| formula | space group | case | theory | result |
|---|---|---|---|---|
| BaCsB3O6 | P321 | - | r²SCAN | formation energy from the elements -2.73 eV atom⁻¹ |
| Sn3Bi2S8 | C2/m | - | r²SCAN+rVV10 | EFG tensor eigenvalue Vzz for Bi -18.5 ×10²¹ V/m²; η of the EFG at Bi 0.95; absolute value of eQV_zz/h at the bismuth nucleus 189 MHz; highest NQR transition frequency for Bi 29.1 MHz |
| Zn2Pd2MgSc2 | C2/m | - | r²SCAN | shortest Zn–Zn bond length 2.57 angstrom; shortest Pd–Zn bond length 2.58 angstrom; shortest Mg–Pd bond length 2.66 angstrom; shortest Sc–Pd bond length 2.74 angstrom |
| SnIr2Sb | Pmc21 | 119Sn Mössbauer spectroscopy | r²SCAN | Sn Mössbauer shift δ (w.r.t. CaSnO3 or SnO2) 1.52 mm/s; Sn quadrupole splitting -0.84 mm/s; EFG tensor eigenvalue Vzz for Sn 9.70 ×10²¹ V/m²; η of the EFG at Sn 0.56 |
| InPt2Te3 | P-3m1 | - | r²SCAN+rVV10 | plasma energy ħω_p 3.02 eV; square root of the mean-square Fermi velocity 5.68 ×10⁵ m/s; resistivity–mean free path product (ρλ) 33.4 ×10⁻¹⁶ Ω m²; ħω_p,min 2.48 eV; maximum plasma frequency 3.26 eV; resistivity × MFP along the best axis 28.7 ×10⁻¹⁶ Ω m² |
| Ca3Sr6Ba2 | R-3m | - | r²SCAN | EFG tensor eigenvalue Vzz for Ba -4.14 ×10²¹ V/m²; η of the EFG at Ba 0.00; absolute value of eQV_zz/h at the barium nucleus 23.6 MHz; highest NQR transition frequency for Ba 11.8 MHz |
| AuTlCl2 | R-3m | - | r²SCAN+rVV10 | average QTAIM atomic volume of Tl 30.1 Å^3; average QTAIM atomic volume of Au 34.9 Å^3; average QTAIM atomic volume of Cl 30.5 Å^3 |
| NiCaP2 | I-4m2 | - | r²SCAN | shortest P–P bond length 2.24 angstrom; shortest Ni–P bond length 2.25 angstrom; shortest Ca–P bond length 2.96 angstrom |
| U3PaTl3S8 | R-3m | - | r²SCAN+rVV10 | volume per atom 28.6 Å^3/atom |
| FrCuZrSe3 | Cmcm | - | r²SCAN+rVV10 | distance to the convex hull 0.0 meV atom⁻¹; D_calc 6.29 g/cm^3; formation enthalpy with spin-orbit coupling -1.322 eV atom⁻¹ |
| K2U2ZrSe6 | C2/m | - | r²SCAN+rVV10 | modulus of the U atomic spin moment with SO coupling 2.35 Bohr magnetons; modulus of the Zr atomic spin moment with SO coupling 0.28 Bohr magnetons; net spin moment μS from a spin-orbit calculation 5.78 μB per formula unit |
| ScNi3Al9 | R32 | - | r²SCAN | mean imaginary dielectric constant ε₂ due to interband transitions at wavelengths of 800 to 2500 nm 21 |
| AlPtBa | Pnma | - | r²SCAN | absolute value of eQV_zz/h at the aluminum nucleus 9.38 MHz; highest NQR transition frequency for Al 2.81 MHz |
| As16Te3 | R-3m | - | r²SCAN+rVV10 | mean imaginary dielectric constant ε₂ due to interband transitions at wavelengths of 800 to 2500 nm 39 |
| Sn2Pt2ZrSc | R3m | - | r²SCAN | Sc 3d orbital occupancy per atom 1.7; Sc 3d-band center vs. EF (occupied states) -1.91 eV; Zr 4d orbital occupancy per atom 2.9; Zr 4d-band center vs. EF (occupied states) -2.13 eV; Pt 5d orbital occupancy per atom 8.9; Pt 5d-band center vs. EF (occupied states) -3.55 eV |
| GdRh5 | P6/mmm | - | r²SCAN | imaginary dielectric function ε2 (interband only) at 3 eV 15; imaginary dielectric function ε2 (interband only) at 5 eV 7.2 |